crystal & space group & case & theory & remark & result \\
\hline
α-cristobalite SiO2(101) with 4.9 F per nm² & - & etch step (*O)3SiF + FNO(g) → (*O)2SiF2 + *ONO (FNO breaking the Si-O back bond), 1.63 nm² cell & HSE06-D3(BJ)//r2SCAN+rVV10 with a CCSD(T) cluster correction & r2SCAN+rVV10 missed its lab check on barriers; a lower path may exist & energy barrier from the adsorbed reactants to the transition state 0.62 eV; energy of the transition state with respect to the infinitely separated reactants 0.42 eV; activation energy of the reverse reaction 0.07 eV; overall E$_a$ (max. rise from any state to a later state) 0.74 eV \\
D022-TiGa$_3$ & - & r2SCAN structure & r2SCAN + Boltzmann transport with a constant mean free path & this method missed its lab check & apparent carrier conc. n$_{Hall}$ at 295 K (from magnitude of avg. R$_H$) 2.82 ×10²² cm⁻³; μ$_H$/λ at 295 K (mean free path λ in nm) 1.55 cm²/Vs \\
bixbyite yttrium(III) oxide & - & ruthenium replacing yttrium (Ru$_\text{Y}$), on the 8a site with 6 O neighbours at a mean 2.28 Å & DFT-r2SCAN & - & nearest-neighbour Ru–O distance, charge state -4 2.06 Å; Δr(Ru) from the lattice site, q = -4 1.31 Å \\
CpH on the Si/Ti-terminated Ti$_5$Si$_3$(0001) surface & - & - & detailed balance with unit sticking on rev-vdW-DF2 & this method missed its lab check on binding energies; the program warned about an electronic state & log10 of the thermal desorption rate constant k$_{des}$ in s⁻¹ at 200 °C -5.9; log10 of the thermal desorption rate constant k$_{des}$ in s⁻¹ at 300 °C -1.8; log10 of the thermal desorption rate constant k$_{des}$ in s⁻¹ at 400 °C 1.1 \\
hafnon (hafnium orthosilicate) & - & germanium replacing hafnium (Ge$_\text{Hf}$), charge -1, spin 1/2, about C2v symmetry, nucleus: Si with 4 O at 1.62 to 1.63 Å, 3.7 Å from the atom with the most spin, mean of 2 alike & r2SCAN on HSE06 geometries & this charge is never the stable one; the isotropic part lacks core polarization & isotropic HFCC of ²⁹Si -13.5 MHz; ²⁹Si dipolar hyperfine coupling T (A∥ = a$_{iso}$ + 2T) -1.56 MHz \\
wurtzite GaN with 8.33% Zn and 8.33% Si on the cation sublattice & - & stress-free, one quasi-random Ga40Zn4Si4N48 cell, uniform polarization reversal through the layered hexagonal structure & DFT-r2SCAN & the same calculation in r2SCAN+rVV10 missed its lab check; real films switch at far lower fields & E$_c$ (intrinsic, max. path slope, forward) 40.3 MV/cm; intrinsic coercive field from the maximum slope of the switching path, backward 41.8 MV/cm \\
tungsten silicide & I4/mmm & nickel replacing silicon (Ni$_\text{Si}$) & DFT-r2SCAN & - & relaxation volume V$_{rel}$ calculated with a supercell of 225 lattice sites 0.1 Å³; separation between the defect atom and its nearest Si neighbour 2.44 Å; off-center displacement of the Ni defect atom 0.06 Å; Bader net charge of the nickel atom forming the defect -0.33 e \\
combined attack of HF and H$_3$O⁺ on a Ge(OH)$_3$-OGe(OH)$_3$ cluster representing GeO$_2$ with Ge–O bond rupture in aqueous medium & - & 3 further explicit waters, etchant at 1 mol/L, its parts already together, associative path & ωB97M-V/SMD//B3LYP-D4 & this method missed its lab check; in ωB97M-V/SMD it lies below a neighboring minimum, so is no barrier from that side & ΔG of TS2 vs. separated reactants (H transfer, 25 °C) 15.4 kJ/mol \\